At the r2SCAN meta-GGA level, ordered Li3OI0.25Cl0.75 in #229 shows a bulk modulus B of 54 GPa.

According to r2SCAN meta-GGA, Fe3Pd in #123 has a formation energy of -0.05 eV per atom.

According to r2SCAN meta-GGA, Ge2Sb in #63 has a volume of 27.5 Å^3/atom.

According to r2SCAN meta-GGA, a V_O (q = 0) center in CdSc4Hf(AsO4)6 in #44 (O-rich) has a formation energy E_f of 2.08 eV.

According to r2SCAN+rVV10, AgZnGaTe3 in #8 has a formation energy of -0.36 eV per atom.

According to DFT (PBEsol), Ca2YNiGa3 in Imm2 has a formation energy of -0.52 eV per atom.

According to r2SCAN meta-GGA, a (21-30) slab of hafnium(IV) nitride in #176 has an ionization potential of 5.32 eV.

At the r2SCAN+rVV10 level, a (11-21) slab of ordered Cd0.2Zn0.8Te in #156 shows a surface energy γ of 0.41 J/m².

According to r2SCAN meta-GGA, Sr9Y2Bi2Se9 in #12 has a shear modulus of elasticity of 31 GPa and a modulus of elasticity of 75 GPa.

At the r2SCAN meta-GGA level, Zr2TiPb2C2 in #166 shows a magnetization M of 0.00 μ_B/atom.

According to r2SCAN+D4, V3Te3I in #156 (remark: the magnetic order is undecided) has a maximum local moment m_max of 2.55 μB and a magnetization of 0.00 T.

According to r2SCAN+rVV10, Ti2MoHg in #123 has a mass density of 9.65 g/cm3, an E_coh of 4.35 eV per atom and a Fermi-level density of states of 0.747 per eV per atom.

According to DD-RSH-CAM, BaBON in #167 has a calculated DD-RSH-CAM band gap of 5.19 eV.

At the r2SCAN meta-GGA level, Mn2SnO6 in P42/mnm shows a shear modulus of elasticity of 113 GPa and a modulus of elasticity of 292 GPa.

At the HSE06 hybrid DFT level, Ga2Si2O7 in #14 shows a calculated lowest direct bandgap of 5.57 eV.

According to the RPA on formation and cohesion (on r2SCAN's orbitals), Hf6Pd8Al3Sn3 in #115 (remark: from white Sn) has a ΔEf^RPA of -0.77 eV per atom.

According to r2SCAN meta-GGA, a (0 1 0) slab of Zn2(NH2)F3 in #4 has a surface energy γ of 0.38 J/m².

At the r2SCAN meta-GGA level, a (0 6 1) slab of Co2AlB2 in #65 shows a surface energy γ of 1.84 J/m².

At the r2SCAN meta-GGA level, beta-barium pentafluoroaluminate shows a mass density of 4.54 g/cm3, a ΔE vs. competing phases of -3 meV/atom and an E_coh of 5.50 eV per atom. Experimentally, BaAlF5 (α, orthorhombic, P212121) has a density of 4.53 g/cm³ (powder).

According to G0W0 with spin-orbit coupling, Ag2HgSiSe3S in Cm has a calculated energy gap of 1.28 eV.

At the r2SCAN meta-GGA level, GeSi6C7 in #146 shows a bulk modulus B of 222 GPa.

According to r2SCAN+rVV10, the (100) surface of Na2AgAs in Cmme has a surface energy γ of 0.32 J/m².

At the r2SCAN meta-GGA level, TbSiSe3 in #148 shows a bulk modulus B of 20 GPa.

According to r2SCAN meta-GGA, Sc7Hf12TiMo4N24H in #1 (no spin) has a mass density of 9.92 g/cm3, an E_coh of 6.82 eV per atom and a Fermi-level density of states of 0.019 per eV per atom.